Crystal & System & Method & Remark & Result \\
\hline
the aqueous conversion of [La(HO2)3(H2O)3] (roughly tricapped trigonal prismatic, singlet, ligand bound by 3 O and 3 OH, protonated at coordinated O ×3) to [La(HO2)3(H2O)2] (square antiprismatic, singlet, ligand bound by 3 O and 3 OH, protonated at coordinated O ×3) & balanced by liquid water; ligand, in any protonation state: peroxide & ωB97M-V/SMD//B3LYP-D4 with no outer waters & not checked against measurements & standard Gibbs energy change (ΔG°, 25 °C) 2.2 kJ mol⁻¹ \\
CH3C(C)O/Cu(111) & - & RPBE//rev-vdW-DF2 & the same calculation in rev-vdW-DF2 missed its lab check & formation energy relative to CH4(g), H2O(g) and H2(g) 5.62 eV \\
gas-phase dissociative ionization e⁻ + AlMe2(NH3) → AlMe(NH3)⁺ + CH3 + 2 e⁻ & - & PBE0-D3(BJ)//ωB97X-D3(BJ) & not checked against measurements & reaction threshold energy from thermochemistry at 0 K 8.51 eV \\
the gas-phase dissociation Sr(O2CH)2⁻ → Sr(O2CH)⁻ + O2CH & - & ωB97M-V//ωB97X-D3(BJ) & not checked against measurements & ΔE of dissociation at 0 K 5.20 eV \\
SiHI3 adsorbed on Si-terminated MnP-type RhSi(011) (axes b < a < c) & - & RPBE//rev-vdW-DF2 & the same calculation in rev-vdW-DF2 missed its lab check; some starts fell apart, so it may be short-lived & adsorption energy E_ads (negative = bound) 0.45 eV; formation energy relative to HI(g), SiH4(g) and H2(g) -1.36 eV \\
gas-phase reaction TiF4 → TiF3 + F & - & CCSD(T)//PBE0-D3(BJ) & - & bond-breaking enthalpy at 298 K 552.2 kJ mol⁻¹ \\
gas-phase dissociative electron attachment e⁻ + Ti(tBu)Cl3 → Ti(tBu)Cl2 + Cl⁻ & - & B2GP-PLYP-D3(BJ)//ωB97X-D3(BJ) & not checked against measurements & reaction threshold energy from thermochemistry at 0 K 0.99 eV \\
F-43m phase of InAs with Y-for-In substitution at 6.25% of the In positions (doping level 1.1×10²¹ cm⁻³) & periodic array of neutral dopants, at the undoped r2SCAN+rVV10 lattice, no spin-orbit coupling & TASK on r2SCAN geometries & not checked against measurements & doped-to-undoped conduction band velocity ratio at the filling level for one electron per dopant, corrected for supercell band folding 1.02; spectral weight of the unfolded conduction band at the hypothetical E_F for n = N_dopant 87 %; site-projected CB weight on Y (at the filling level for 1 electron/dopant) 3.3 %; contribution of the replaced host atom to the conduction band before doping, at the Fermi level for one electron per dopant 3.2 % \\